formula  symmetry  case  functional  average outward displacement of the defect's nearest neighbors [Å]  max. displacement of host atoms [Å]
NbWMo₂S₈  P3m1  neutral V_Mo defect (site 2 of 2), supercell size: 36 atoms  PBE+D3(BJ)  0.053  0.100
α-Si₃N₄  -  neutral V_N defect (site 2 of 4), supercell size: 28 atoms  GGA-PBE  -0.067  0.073
HfZr4  P-6m2  neutral Hf vacancy, 40-atom cell  r2SCAN meta-GGA  -0.042  0.155
ZrSi₅C₆  R3  neutral Zr_Si defect (site 3 of 3), supercell size: 24 atoms  GGA-PBE  0.249  0.326
Hf2ZrTiO8  I-42m  neutral Zr-on-Hf antisite, 24-atom cell  GGA-PBE  0.014  0.015
ordered MoS₁.₅Se₀.₅  P3m1  neutral V_S defect (site 3 of 3), supercell size: 24 atoms  PBE+D3(BJ)  -0.024  0.037
WMoN2  Pmm2  neutral Mo vacancy, 32-atom cell  DFT-LDA  0.035  0.091
M'-YTaO₄  P2/c  neutral Ta_Y defect, supercell size: 24 atoms  GGA-PBE  -0.046  0.343
GaAlO₃  Cc  neutral Ga_Al defect, supercell size: 30 atoms  r2SCAN meta-GGA  0.071  0.170
InGaAlAs3  Imm2  neutral In-on-Ga antisite, 30-atom cell  GGA-PBE  0.130  0.136
ordered MoS₀.₅Te₁.₅  P3m1  neutral V_S defect, supercell size: 24 atoms  rev-vdW-DF2  0.017  0.115
ScB₇N₈  Cm  neutral V_N defect (site 7 of 8), supercell size: 48 atoms  rev-vdW-DF2  -0.027  0.062
LiCoAs  P4/nmm  neutral V_Co defect, supercell size: 24 atoms  GGA-PBEsol  -0.056  0.180
ThCu2  P6/mmm  neutral Th vacancy, 36-atom cell  r2SCAN meta-GGA  -0.042  0.132
2H-WSSe  P6₃mc  neutral V_Se defect, supercell size: 24 atoms  PBE+D3(BJ)  -0.063  0.078
MgCdZnO₃  P3m1  neutral Zn_Mg defect (site 2 of 2), supercell size: 36 atoms  GGA-PBEsol  0.006  0.031
Pt₃Ni₅Si₈  Pm  neutral V_Si defect (site 1 of 8), supercell size: 32 atoms  GGA-PBE  0.026  0.153
A-type La₂O₃  -  neutral V_O defect (6-fold site), supercell size: 30 atoms  GGA-PBEsol  0.070  0.070
GeSi2  I-4m2  neutral Si vacancy (next to 4 Si), 30-atom cell  GGA-PBEsol  -0.400  0.410
Y₂Sc₃InN₆  Cm  neutral Y_Sc defect (site 3 of 3), supercell size: 24 atoms  GGA-PBEsol  0.063  0.072
ordered Hf₀.₅Zr₀.₅  R3̄m  neutral V_Zr defect, supercell size: 32 atoms  GGA-PBEsol  -0.013  0.040
TiNb₂MoSi₈  C222  neutral V_Si defect (next to 1 Mo, 3 Nb, 9 Si and 1 Ti), supercell size: 24 atoms  r2SCAN meta-GGA  -0.035  0.164
GaBNSb  P3m1  neutral Ga_Sb defect, supercell size: 36 atoms  GGA-PBEsol  -0.065  0.223
VCoNiSi₃  R3m  neutral Si_Co defect (next to 7 Si and 1 V), supercell size: 36 atoms  r2SCAN meta-GGA  0.127  0.191